Calculated properties

Crystal  Symmetry  Theory  Ambipolar mobility [cm2/V·s]
zinc-blende MgSe  F-43m  PBEsol, with HSE06's band energies  32.3
dysprosium aluminate perovskite  -  PBEsol, with HSE06's band energies  7.4